Calculated properties

hydroxylated MgO(111), with 13.1 bridging OH per nm², band of the O-H stretch of OH bonded to three Mg (12 modes per cell), supercell cross-section 0.9 nm² by PBEsol (remark: such values missed their lab check in r2SCAN+rVV10) => harmonic wavenumber (intensity-weighted mean) 3825 cm-1